Within r2SCAN ΔSCF, C on N's site next to Y on Al's site in wurtzite AlN in P63mc (charge +3, atom: Y with 4 N at 2.15 to 2.95 Å and 1 C at 2.42 Å, part of the defect) (remark: such values missed their lab check, which had only other elements; an unsure alignment) is found to have a core-level Y 3d binding-energy shift (relative to Y on Al's site at charge 0) of 1.99 eV and an initial-state part of the Y 3d shift (relative to Y on Al's site at charge 0) of 2.15 eV.
Within r2SCAN ΔSCF, a fluorine-on-oxygen substitution paired with an yttrium-on-germanium substitution in alpha-quartz germania (charge 0, atom: Y with 3 O at 2.07 to 2.08 Å and 1 F at 2.21 Å, part of the defect) (remark: such values missed their lab check, which had only other elements) is found to have a core-level Y 3d binding-energy shift (relative to Y on Ge's site at charge -1) of 1.32 eV, an initial-state part of the Y 3d shift (relative to Y on Ge's site at charge -1) of 1.27 eV and a final-state (screening) part of the Y 3d shift (relative to Y on Ge's site at charge -1) of 0.05 eV.